{"compound": "In2AsAl2N5", "space_group": "R3m", "method": "PBE+SOC", "electronic DOS in a window of about ±0.2 eV centered on the Fermi energy [states/eV per atom]": 0.081}
{"compound": "Ta2NbWC4", "space_group": "P-6m2", "system": "-3% biaxial strain in the (0001) plane", "method": "SCAN", "electronic DOS in a window of about ±0.2 eV centered on the Fermi energy [states/eV per atom]": 0.594}
{"compound": "AgSn4", "space_group": "P-6m2", "method": "DFT-LDA", "remark": "doubtful", "electronic DOS in a window of about ±0.2 eV centered on the Fermi energy [states/eV per atom]": 0.386}
{"compound": "ZrMoC2", "space_group": "R-3m", "system": "at 9 GPa", "method": "PBEsol+SOC", "electronic DOS in a window of about ±0.2 eV centered on the Fermi energy [states/eV per atom]": 0.320, "⟨vF⟩ [10⁵ m/s]": 5.010}
{"compound": "SrSnBi2", "space_group": "I4/mmm", "system": "-1.6% uniaxial strain along [110]", "method": "DFT (PBEsol)", "electronic DOS in a window of about ±0.2 eV centered on the Fermi energy [states/eV per atom]": 0.587, "strain-induced change in total energy [meV atom⁻¹]": 1.173, "longitudinal stress in uniaxial tension (+) or compression (−) [GPa]": -0.887}
{"compound": "FePdB2", "space_group": "Pmc21", "system": "on the lattice of FeCoB2", "method": "DFT (PBE)", "remark": "doubtful", "electronic DOS in a window of about ±0.2 eV centered on the Fermi energy [states/eV per atom]": 0.244}
{"compound": "HfWO4", "space_group": "P4/mmm", "method": "DFT-LDA", "electronic DOS in a window of about ±0.2 eV centered on the Fermi energy [states/eV per atom]": 0.771}
{"compound": "AlCu", "space_group": "R-3m", "system": "+2.4% uniaxial strain along [0001]", "method": "DFT (PBEsol)", "electronic DOS in a window of about ±0.2 eV centered on the Fermi energy [states/eV per atom]": 0.304, "⟨vF⟩ [10⁵ m/s]": 9.363, "strain-induced change in total energy [meV atom⁻¹]": 5.232, "longitudinal stress in uniaxial tension (+) or compression (−) [GPa]": 5.354}
{"compound": "Ag2CuSn", "space_group": "Pmm2", "method": "r²SCAN+D3(BJ)", "electronic DOS in a window of about ±0.2 eV centered on the Fermi energy [states/eV per atom]": 0.260}
{"compound": "HfNb2O6", "space_group": "C222", "method": "LAK", "electronic DOS in a window of about ±0.2 eV centered on the Fermi energy [states/eV per atom]": 0.621}
{"compound": "tungsten mononitride", "space_group": "P63/mmc", "system": "-3% biaxial strain in the (0001) plane", "method": "r2SCAN meta-GGA", "electronic DOS in a window of about ±0.2 eV centered on the Fermi energy [states/eV per atom]": 0.305, "strain-induced change in total energy [meV atom⁻¹]": 52.27, "average in-plane stress (σxx + σyy)/2 (tensile > 0) [GPa]": -29.30}
{"compound": "AlW2Mo3", "space_group": "Pm", "method": "TPSS", "electronic DOS in a window of about ±0.2 eV centered on the Fermi energy [states/eV per atom]": 0.546}